{"formula": "hafnium zirconate", "sg": "#7", "case": "N-for-O substitution (NO), initially on an O site coordinated by 2 Hf + 2 Zr (mean bond 2.19 Å), after trapping an electron on an O site with 2 Hf + 2 Zr (mean bond 2.19 Å), magnetic moment 0 μB for q = +5 and 1 μB for q = +4, q = +4 in its metastable geometry", "xc": "hybrid DFT (HSE06)", "remark": "it has rearranged away from the named sites; one charge is never the lowest (negative U); an unsure charge correction; a lower structure may be missing; such energies were too low in their lab check", "vertical emission energy if radiative (electron capture at charge +5) [eV]": 0.53, "vertical photoionization energy (electron release from charge +4) [eV]": 3.09}
{"formula": "bixbyite diindium trioxide", "sg": "#206", "case": "interstitial N atom (N_i), M_tot = 1 μ_B at q = +4, M_tot = 0 μ_B at q = +3, metastable state at q = +3", "xc": "DD-r²SCAN", "remark": "the same atoms are lower as another defect; such values missed their lab check", "vertical emission energy if radiative (electron capture at charge +4) [eV]": 0.74}
{"formula": "corundum (aluminum(III) oxide)", "case": "N-for-O substitution (NO), M_tot = 0 μ_B at q = +3, M_tot = 1 μ_B at q = +2", "xc": "DFT (r2SCAN)", "remark": "it has rearranged away from the named sites; one charge would lose its carrier to a band; such energies were too low in their lab check", "vertical emission energy if radiative (electron capture at charge +3) [eV]": 2.25, "vertical photoionization energy (hole release from charge +3) [eV]": 4.90}
{"formula": "monoclinic gallium sesquioxide", "case": "O vacancy next to a Zr-for-Ga substitution (VO–ZrGa), on a 6-coordinated Ga (⟨Ga–O⟩ = 2.00 Å) and a 4-coordinated O (⟨O–Ga⟩ = 2.01 Å), M = 1 μB (q = +2) and 0 μB (q = +1), metastable structure at q = +2, +1", "xc": "HISS", "remark": "one charge is never the lowest (negative U); the pair isn't bound at some charges; such values missed their lab check", "vertical emission energy if radiative (electron capture at charge +2) [eV]": 1.02, "vertical photoionization energy (electron release from charge +1) [eV]": 3.71}
{"formula": "4H-carborundum", "sg": "#186", "case": "Ru-for-Si substitution (RuSi), at a hexagonal (h) Si lattice site, total spin moment 1 μB in the +1 charge state and 0 μB in the 0 charge state", "xc": "DD-r²SCAN", "remark": "such values missed their lab check", "vertical emission energy if radiative (electron capture at charge +1) [eV]": 2.38, "vertical photoionization energy (electron release from charge 0) [eV]": 2.87, "vertical emission energy if radiative (hole capture at charge 0) [eV]": 0.64, "vertical photoionization energy (hole release from charge +1) [eV]": 1.12}
{"formula": "monoclinic indium gallium zinc oxide", "sg": "#10", "case": "Ga vacancy next to a Zn-on-Ga antisite (VGa–ZnGa), no cation disorder, net spin moment 0 μB in charge state -2 and 1 μB in charge state -3, charge state -2 being a metastable configuration", "xc": "hybrid DFT (HSE06)", "remark": "one charge is never the lowest (negative U); may be a broken-symmetry spin state; the pair isn't bound at some charges; such energies were too low in their lab check", "vertical emission energy if radiative (electron capture at charge -2) [eV]": 0.26, "vertical photoionization energy (electron release from charge -3) [eV]": 2.25, "vertical emission energy if radiative (hole capture at charge -3) [eV]": 0.77, "vertical photoionization energy (hole release from charge -2) [eV]": 2.76}
{"formula": "β-trisilicon tetranitride", "sg": "#176", "case": "Ge-for-Si substitution next to a C-for-Si substitution (GeSi–CSi), M_tot = 1 μ_B at q = -1, M_tot = 0 μ_B at q = -2", "xc": "HISS", "remark": "such values missed their lab check", "vertical emission energy if radiative (electron capture at charge -1) [eV]": 0.25, "vertical photoionization energy (electron release from charge -2) [eV]": 3.90, "vertical emission energy if radiative (hole capture at charge -2) [eV]": 2.73, "vertical photoionization energy (hole release from charge -1) [eV]": 6.37}
{"formula": "2H-tungsten(IV) sulfide", "case": "S vacancy (VS), M_tot = 0 μ_B at q = 0, M_tot = 1 μ_B at q = -1", "xc": "DFT (r2SCAN)", "remark": "such energies were too low in their lab check", "vertical emission energy if radiative (electron capture at charge 0) [eV]": 0.11, "vertical photoionization energy (electron release from charge -1) [eV]": 0.29, "vertical emission energy if radiative (hole capture at charge -1) [eV]": 0.79, "vertical photoionization energy (hole release from charge 0) [eV]": 0.98}
{"formula": "zinc-blende GeSi", "sg": "#216", "case": "Si vacancy next to a Sb-for-Si substitution (VSi–SbSi), ordered alloy, total magnetic moment 1 μB for q = 0 and 2 μB for q = -1", "xc": "DFT (r2SCAN)", "remark": "the same atoms are lower as another defect; the spin is unsure; such energies were too low in their lab check", "vertical emission energy if radiative (electron capture at charge 0) [eV]": 0.39, "vertical photoionization energy (electron release from charge -1) [eV]": 0.49, "vertical emission energy if radiative (hole capture at charge -1) [eV]": 0.28, "vertical photoionization energy (hole release from charge 0) [eV]": 0.38}
{"formula": "wurtzite gallium mononitride", "case": "Li-for-Ga substitution next to an Al-for-Ga substitution (LiGa–AlGa), M_tot = 1 μ_B at q = -1, M_tot = 0 μ_B at q = -2", "xc": "DFT (r2SCAN)", "remark": "such energies were too low in their lab check", "vertical emission energy if radiative (electron capture at charge -1) [eV]": 1.08, "vertical photoionization energy (hole release from charge -1) [eV]": 1.28}
{"formula": "baddeleyite-type hafnium(IV) oxide", "case": "interstitial H atom next to a Ba-for-Hf substitution (H_i–Ba_Hf), M_tot = 1 μ_B at q = -2, M_tot = 0 μ_B at q = -3", "xc": "hybrid DFT (HSE06)", "remark": "one charge is never the lowest (negative U); the host also self-traps holes; such energies were too low in their lab check", "vertical emission energy if radiative (hole capture at charge -3) [eV]": 1.07, "vertical photoionization energy (hole release from charge -2) [eV]": 4.48}
{"formula": "anatase titanium(IV) oxide", "sg": "#141", "case": "Al-for-Ti substitution (AlTi), M_tot = 2 μ_B at q = +1, M_tot = 1 μ_B at q = 0", "xc": "hybrid DFT (HSE06)", "remark": "the same atoms are lower as another defect; such energies were too low in their lab check", "vertical emission energy if radiative (electron capture at charge +1) [eV]": 1.66}
{"formula": "baddeleyite (zirconium(IV) oxide)", "case": "native Zr interstitial (Zr_i), M_tot = 0 μ_B at q = +2, M_tot = 1 μ_B at q = +1", "xc": "hybrid DFT (HSE06)", "remark": "a lower electronic state was found; such energies were too low in their lab check", "vertical emission energy if radiative (electron capture at charge +2) [eV]": 0.56, "vertical photoionization energy (electron release from charge +1) [eV]": 2.00}
{"formula": "2H-tungsten(IV) selenide", "case": "Re-for-W substitution (ReW), M_tot = 0 μ_B at q = +1, M_tot = 1 μ_B at q = 0", "xc": "HISS", "remark": "such values missed their lab check", "vertical emission energy if radiative (electron capture at charge +1) [eV]": 0.29, "vertical photoionization energy (electron release from charge 0) [eV]": 0.86, "vertical emission energy if radiative (hole capture at charge 0) [eV]": 0.68, "vertical photoionization energy (hole release from charge +1) [eV]": 1.25}
{"formula": "cubic magnesium monoxide", "sg": "#225", "case": "Nb-for-Mg substitution (NbMg), M_tot = 2 μ_B at q = +1, M_tot = 3 μ_B at q = 0", "xc": "DD-r²SCAN", "remark": "such values missed their lab check", "vertical emission energy if radiative (electron capture at charge +1) [eV]": 1.62, "vertical photoionization energy (electron release from charge 0) [eV]": 4.24, "vertical emission energy if radiative (hole capture at charge 0) [eV]": 4.38, "vertical photoionization energy (hole release from charge +1) [eV]": 7.00}
{"formula": "zinc-blende ZnSe", "case": "Pb-for-Zn substitution (PbZn), M_tot = 0 μ_B at q = +2, M_tot = 1 μ_B at q = +1", "xc": "DD-r²SCAN", "remark": "such values missed their lab check", "vertical emission energy if radiative (electron capture at charge +2) [eV]": 1.86, "vertical photoionization energy (electron release from charge +1) [eV]": 2.66, "vertical emission energy if radiative (hole capture at charge +1) [eV]": 0.15, "vertical photoionization energy (hole release from charge +2) [eV]": 0.95}
{"formula": "wurtzite aluminium nitride", "case": "W-for-Al substitution (WAl), M_tot = 2 μ_B at q = +1, M_tot = 3 μ_B at q = 0", "xc": "DFT (r2SCAN)", "remark": "the spin is unsure; such energies were too low in their lab check", "vertical emission energy if radiative (electron capture at charge +1) [eV]": 0.58, "vertical photoionization energy (electron release from charge 0) [eV]": 2.54, "vertical emission energy if radiative (hole capture at charge 0) [eV]": 2.37, "vertical photoionization energy (hole release from charge +1) [eV]": 4.33}
{"formula": "cubic gallium monoarsenide", "case": "interstitial H atom next to a Ga-on-As antisite (H_i–Ga_As), M_tot = 0 μ_B at q = +1, M_tot = 1 μ_B at q = 0", "xc": "HISS", "remark": "the spin is unsure; such values missed their lab check", "vertical emission energy if radiative (electron capture at charge +1) [eV]": 0.75, "vertical photoionization energy (electron release from charge 0) [eV]": 1.71, "vertical photoionization energy (hole release from charge +1) [eV]": 0.97}
{"formula": "diamond (carbon)", "case": "Si–vacancy pair (VC–SiC), M_tot = 1 μ_B at q = -1, M_tot = 0 μ_B at q = -2", "xc": "DFT (r2SCAN)", "remark": "such energies were too low in their lab check", "vertical emission energy if radiative (electron capture at charge -1) [eV]": 2.40, "vertical photoionization energy (electron release from charge -2) [eV]": 2.49, "vertical emission energy if radiative (hole capture at charge -2) [eV]": 1.87, "vertical photoionization energy (hole release from charge -1) [eV]": 1.96}
{"formula": "h-boron nitride", "sg": "#194", "case": "C-for-B substitution (CB), M_tot = 0 μ_B at q = +1, M_tot = 1 μ_B at q = 0", "xc": "HISS", "remark": "such values missed their lab check", "vertical emission energy if radiative (electron capture at charge +1) [eV]": 1.71, "vertical photoionization energy (electron release from charge 0) [eV]": 2.96, "vertical emission energy if radiative (hole capture at charge 0) [eV]": 3.30, "vertical photoionization energy (hole release from charge +1) [eV]": 4.55}
{"formula": "zinc-blende ZnS", "sg": "F-43m", "case": "vanadium (V, which isn't a vacancy) on Zn's site, net spin 2 μB at charge +1 and 3 μB at charge 0", "xc": "DD-r²SCAN", "remark": "such values missed their lab check", "vertical emission energy if radiative (electron capture at charge +1) [eV]": 1.52, "vertical photoionization energy (electron release from charge 0) [eV]": 2.56, "vertical emission energy if radiative (hole capture at charge 0) [eV]": 1.38, "vertical photoionization energy (hole release from charge +1) [eV]": 2.42}
{"formula": "hexagonal lanthanum sesquioxide", "sg": "#164", "case": "Sn-for-La substitution (SnLa), M_tot = 0 μ_B at q = -1, M_tot = 1 μ_B at q = -2, metastable state at q = -1", "xc": "HISS", "remark": "one charge is never the lowest (negative U); the host also self-traps holes; such values missed their lab check", "vertical emission energy if radiative (hole capture at charge -2) [eV]": 3.60}
{"formula": "cubic aluminium arsenide", "case": "As vacancy (VAs), M_tot = 0 μ_B at q = +3, M_tot = 1 μ_B at q = +2", "xc": "hybrid DFT (HSE06)", "remark": "one charge is never the lowest (negative U); such energies were too low in their lab check", "vertical emission energy if radiative (electron capture at charge +3) [eV]": 1.19, "vertical photoionization energy (hole release from charge +3) [eV]": 0.89}
{"formula": "zircon-type ZrSiO4", "case": "La-for-Zr substitution (LaZr), M_tot = 1 μ_B at q = 0, M_tot = 0 μ_B at q = -1", "xc": "DFT (r2SCAN)", "remark": "depends on the cell's size; less sure for a partly filled level; such energies were too low in their lab check", "vertical emission energy if radiative (electron capture at charge 0) [eV]": 4.80, "vertical photoionization energy (hole release from charge 0) [eV]": 0.44}